Computed values

With r2SCAN meta-GGA, we obtain for a Zn atom (bonded to 4 O; 3.50 Å from the defect) at an O vacancy with one H 2.6 Å away (charge -1; as H on metal; the missing O was bonded to 2 In and 1 Zn; the metals nearest to the vacant site are In at 1.5 Å, In at 1.9 Å, Zn at 3.3 Å, Zn at 3.4 Å and Zn at 3.5 Å) in low-density amorphous structure of InGaZnO₄ at 5.53 grams per cubic centimetre (remark: not checked against measurements; a learned potential made the glass; the structure isn't a minimum in HSE06; metals trap two of the electrons, and in HSE06 such forms are almost never as stable as charge +1; without the cell's charged background, about 0.2 eV higher per unit of positive charge; with the core hole its sign may differ) an initial-state Zn 1s binding-energy shift (relative to its element's mean in the defect-free film) of 0.19 eV and an initial-state Zn 1s binding-energy shift (relative to the same atom without the defect) of 0.52 eV.
With LAK on r²SCAN geometries, we obtain for a Ga atom (bonded to 5 O; 3.53 Å from the defect) at interstitial H (charge -1; as H on metal; nearest metals Ga at 1.7 Å, Ga at 1.9 Å, Ga at 2.8 Å, Ga at 3.2 Å and Ga at 3.3 Å) in am-Ga₂O₃ (remark: such values missed their lab check; a learned potential made the glass; usually not the lowest form at this charge) a quadrupole coupling C_Q of ⁷¹Ga of -25.9 MHz.
Calculations on the recoil ejection of Br from the surface of aluminum (111) (clean starting surface, added bromine coverage 1.2 nm⁻²) (Br recoil perpendicular to and away from the surface, outermost site, 1 Br–Al surface bond, cell area 0.83 nm², 0 K) with PBEsol on r²SCAN geometries (remark: the same calculation in r2SCAN missed its lab check on differences between elements' cohesive energies) yield a frozen-atom removal energy (to take neutral Br far away with every atom frozen) of 3.21 eV.
Calculations on gaseous Si(SiH3) (name: (silyl)silicon) with binary-encounter-Bethe (BEB) theory on G0W0 levels//ωB97X-D3(BJ) (remark: not checked against measurements) yield an electron-impact ionization rate coefficient (Maxwellian electrons, kT = 2 eV) of 7.6e-16 m³/s, an electron-impact ionization rate coefficient (Maxwellian electrons, kT = 3 eV) of 4.5e-15 m³/s, an electron-impact ionization rate coefficient (Maxwellian electrons, kT = 5 eV) of 2.2e-14 m³/s and an electron-impact ionization rate coefficient (Maxwellian electrons, kT = 10 eV) of 8.9e-14 m³/s.
Calculations on an AgGaP₂Se₆ monolayer isostructural with monolayer CuInP₂S₆ (relaxed from a polar initial structure) with r²SCAN+rVV10 (remark: not checked against measurements; it has no polar well) yield a valence band maximum relative to the vacuum above (at K) of -5.644 eV and a conduction band minimum relative to the vacuum above (at Γ) of -4.359 eV.
With r2SCAN meta-GGA, we obtain for Ni interstitial at the Ga-core 90° Shockley partial dislocation in gallium monophosphide [No. 216] (Burgers vector 1/6⟨112⟩, line along ⟨110⟩, glide plane (111), core structure: glide set, with the double-period reconstruction, one defect per 15.4 Å of line) (remark: not checked against measurements) a transition level above the bulk valence band (+1/0, in the bulk) of 0.22 eV.
Calculations on a pair made of interstitial Na and B incorporated on the Si sublattice (Naᵢ–B_Si) in α-quartz silicon(IV) oxide (spin-1/2 center with charge -1 and roughly C1 symmetry) with PBEsol on HSE06 geometries (remark: this charge is never the stable one) yield a net spin on all the B atoms of 0.00 electrons, a net spin on all the Na atoms of 0.01 electrons, a net spin on all the O atoms of 0.49 electrons and a net spin on all the Si atoms of 0.50 electrons.
With PBEsol on HSE06 geometries, we obtain for Os on Ti's site in rutile TiO2 [P42/mnm] (charge 0, spin 1, about D2h symmetry, nucleus: O with 3 Ti at 1.94 to 1.98 Å, 4.59 Å from the atom with the most spin, mean of 8 alike) an isotropic ¹⁷O hyperfine coupling a of -0.09 MHz, an axial ¹⁷O hyperfine coupling b (A∥ = a + 2b) of -0.38 MHz, a quadrupole coupling eQVzz/h of ¹⁷O of 1.03 MHz and a net spin on the atom (in its Voronoi cell) of 0.004 electrons.